Calculated properties

formula & symmetry & system & functional & remark & result \\
\hline
(3 1 0)-oriented Na1 Se4 Tl3 surface & P4/mcc, #124 & - & r²SCAN+rVV10 & - & surface energy 0.40 J/m^2 \\
Bi1 Sc1 Te3 & R3m, #160 & - & r2SCAN & - & splitting between the spin-up and spin-down conduction band minima 0.00 eV; energy separation to the next conduction band at the CBM 0.70 eV; minimum VB1–VB2 splitting over states near the VBM 0.45 eV; lowest hole effective mass in any crystal direction 0.27 m_e; largest principal effective mass of holes 0.31 m_e; abs(E_v↑ − E_v↓) 0.00 eV \\
Bi3 Hf4 Te1 & Pmmn, #59 & - & r²SCAN+D4 & - & average volume per atom 26.4 Å^3/atom \\
Ag2 Cu1 Ge1 Se4 & I-42m, #121 & - & r²SCAN+rVV10 & - & bulk modulus 63 GPa \\
Hf₂N (dihafnium nitride) & P4₂/mnm, #136 & - & r2SCAN & - & density ρ 13.37 g/cm³; cohesive energy 7.19 eV per atom; DOS at E_F 0.403 per eV per atom \\
Ce1 O8 Zr3 & I-42m, #121 & - & HSE06 & - & calculated lowest direct bandgap 3.90 eV \\
Sm3Ru2Ge4 & C2/m & - & r2SCAN & - & density ρ 8.45 g/cm³; energy above the convex hull of competing phases 19 meV atom⁻¹; DOS at E_F 0.43 per eV per atom \\
Co3 Ga1 Mn2 & Cmmm, #65 & - & r²SCAN, from the Fermi surface & - & direction-averaged plasma frequency 3.55 eV \\
(0 1 2)-oriented Sb1 Se3 Te1 surface & P2₁/m, #11 & - & r²SCAN+rVV10 & perhaps lowered by a distortion & surface energy 0.19 J/m^2 \\
As4 Ba4 Si1 & P-43n, #218 & - & HSE06 & - & calculated energy band gap 1.60 eV \\
Sr7Cu8VO16 & Imm2 & - & r²SCAN+U & - & average volume per atom 12.9 Å^3/atom \\
Ba1 In2 P2 & P2₁/m, #11 & V_In⁰ & r2SCAN & - & vacancy-induced change in total magnetic moment 0.00 μB \\
Sr12Al14O33 & I-4 & Co on Al's site & the study of a defect (r²SCAN, against HSE06's band edges) & - & mid-gap defect formation energy in the most favourable chemical-potential limit 0.20 eV \\
Cr1 O8 V1 W2 & C2/m, #12 & - & r²SCAN+U & - & maximum local magnetic moment 2.48 μB; magnetization 0.63 T; energy of the lowest non-ferromagnetic order relative to the ferromagnetic state 6 meV per magnetic atom \\
K2HgGeTe4 & I-42m & - & r²SCAN+rVV10 & - & average volume per atom 32.7 Å^3/atom \\
ZnAs & Pbca & gap: HSE06, wavelength: 589, thickness: 500 & r2SCAN & - & calculated Kane energy E_P of the lowest direct interband transition 0.32 eV \\
O5 Te1 Zn2 & C2/c, #15 & - & r2SCAN & - & average volume per atom 11.2 Å^3/atom \\
spinel ZnSc₂S₄ & - & - & the study of doping limits (r²SCAN, against HSE06's band edges) & - & p-type pinning energy relative to the VBM 0.27 eV; E_CBM − E_pin for n-type doping -0.91 eV \\
(10-10)-oriented Al1 O1 Ti2 surface & P6₃/mmc, #194 & - & r2SCAN & - & E_ad of F using r²SCAN -2.115 eV \\
Ag3 Ge1 Te4 & I-42m, #121 & - & r²SCAN+rVV10 & - & lowest antisite pair formation energy 0.75 eV \\
CaNi6Ge4 & P-6m2 & - & r2SCAN & - & shear modulus G 58 GPa; elastic modulus (E) 153 GPa \\
(1 1 0)-oriented Fe4 Y1 Zr1 surface & F-43m, #216 & slab: large & r2SCAN & - & E_ad of C using r²SCAN 0.83 eV; E_ad of O using r²SCAN -2.90 eV; r²SCAN adsorption energy difference ΔE_C* − ΔE_O* 3.733 eV \\
SmCoAsO & P4/nmm & - & r2SCAN & - & bulk modulus 107 GPa \\
(1 0 1)-oriented Ca3 Cu1 Pd1 surface & P2₁/m, #11 & - & r2SCAN & - & surface energy 0.63 J/m^2 \\